Simulation summary

DFT-r2SCAN gives RhIr2Sn4 in R-3m an EFG tensor eigenvalue Vzz for Rh of -10.5 ×10²¹ V/m² and a Rh quadrupolar asymmetry parameter ηQ of 0.00.

r2SCAN+rVV10 gives C15H21NO3 in P21 an EFG tensor eigenvalue Vzz for N of -11.3 ×10²¹ V/m², a N quadrupolar asymmetry parameter ηQ of 0.03, an absolute value of the nuclear quadrupole coupling constant of nitrogen of 5.59 MHz and a highest NQR transition frequency for N of 4.24 MHz.

r2SCAN+U gives Ba7Fe5Ge2O20 in R-3m, #166 an EFG tensor eigenvalue Vzz for Ge of -8.19 ×10²¹ V/m², a Ge quadrupolar asymmetry parameter ηQ of 0.00, an absolute value of the nuclear quadrupole coupling constant of germanium of 38.8 MHz and a highest NQR transition frequency for Ge of 6.47 MHz.

r2SCAN+U predicts that NiPtSbO6 in P42nm has an EFG tensor eigenvalue Vzz for Ni of 0.12 ×10²¹ V/m², a Ni quadrupolar asymmetry parameter ηQ of 0.97, an absolute value of the nuclear quadrupole coupling constant of nickel of 0.465 MHz, a highest NQR transition frequency for Ni of 0.267 MHz, an EFG tensor eigenvalue Vzz for Sb of 5.58 ×10²¹ V/m² and a Sb quadrupolar asymmetry parameter ηQ of 0.37.

r2SCAN+rVV10 gives LiHBrCl in Cm, #8 an EFG tensor eigenvalue Vzz for Li of 0.052 ×10²¹ V/m², a Li quadrupolar asymmetry parameter ηQ of 0.81, an absolute value of the nuclear quadrupole coupling constant of lithium of 0.050 MHz, a highest NQR transition frequency for Li of 0.028 MHz, an EFG tensor eigenvalue Vzz for H of 1.89 ×10²¹ V/m² and a H quadrupolar asymmetry parameter ηQ of 0.01.

DFT-r2SCAN gives Y2AgAl3 in Cm, #8 an EFG tensor eigenvalue Vzz for Ag of 5.06 ×10²¹ V/m² and an Ag quadrupolar asymmetry parameter ηQ of 0.51.

DFT-r2SCAN gives Ho2FeGa8 in P4/mmm an EFG tensor eigenvalue Vzz for Fe of 1.00 ×10²¹ V/m² and a Fe quadrupolar asymmetry parameter ηQ of 0.00.

DFT-r2SCAN predicts that ScZr2Zn in Immm, #71 has an EFG tensor eigenvalue Vzz for Sc of -2.59 ×10²¹ V/m², a Sc quadrupolar asymmetry parameter ηQ of 0.41, an absolute value of the nuclear quadrupole coupling constant of scandium of 13.8 MHz, a highest NQR transition frequency for Sc of 2.90 MHz, an EFG tensor eigenvalue Vzz for Zr of 8.20 ×10²¹ V/m² and a Zr quadrupolar asymmetry parameter ηQ of 0.42.